{"formula": "P31c Si3N4(10-10) on Pnna BiTaO4(010)", "xc": "r2SCAN+rVV10", "work of separation [J/m²]": 2.46, "shortest distance across [Å]": 1.60, "interface dipole [eV]": 1.29}
{"formula": "I4/mcm CuAl2(110) on P63/mmc Os(0001)", "xc": "r2SCAN+rVV10", "work of separation [J/m²]": 4.71, "shortest distance across [Å]": 2.56, "contact potential [eV]": -0.98}
{"formula": "Pb(111) on Zr-ended CaZrO3(010) (orthorhombic perovskite structure)", "xc": "r2SCAN+rVV10", "remark": "this method failed a lab check: a work of adhesion's change between two substrates", "work of separation [J/m²]": 0.62, "work of adhesion (at most twice the metal's surface energy) [J/m²]": 0.62, "contact angle [degrees]": 71}
{"formula": "P63/mmc Ti2AlN(0001) on P6/mmm YSi2(11-20)", "xc": "r2SCAN+rVV10", "work of separation [J/m²]": 3.25, "shortest distance across [Å]": 2.49, "contact potential [eV]": 1.11}
{"formula": "Si-terminated Mo₅Si₃(110) (W5Si3 structure) with a Cu₃Au(111) overlayer", "xc": "r2SCAN+rVV10", "work of separation [J/m²]": 2.74, "work of adhesion (at most twice the metal's surface energy) [J/m²]": 2.74, "spacing [Å]": 1.63}
{"formula": "NiAl(110) on Ti-ended Ti2AlN(0001) (211 MAX structure)", "xc": "r2SCAN+rVV10", "work of separation [J/m²]": 4.40, "work of adhesion (at most twice the metal's surface energy) [J/m²]": 4.00, "contact angle [degrees]": 0, "spacing [Å]": 2.16}
{"formula": "ScPt(110) [Pm3̄m] with a WC(101̄1) [P6̄m2] overlayer", "xc": "r2SCAN+rVV10", "work of separation [J/m²]": 3.29, "shortest distance across [Å]": 2.41, "contact potential [eV]": 0.52}
{"formula": "InGaP₂(112) [P4̄m2] [zincblende (110)] with a SiGe(110) [F4̄3m] overlayer, coincidence cell 2", "xc": "r2SCAN+rVV10", "work of separation [J/m²]": 2.39, "shortest distance across [Å]": 2.28, "interface dipole [eV]": 0.23}